Within PET-OMAD-S+D3(BJ) (machine-learned potential), Zn4SSe2Te (space group Pmm2) is found to have an E_f of -0.57 eV atom⁻¹.
Within PBEsol, Ta2NbRu3 (space group P4/mmm) ((001)-plane biaxial strain: -3%) is found to have a D(E) averaged from about 0.2 eV below to about 0.2 eV above E_F of 0.892 states/eV per atom.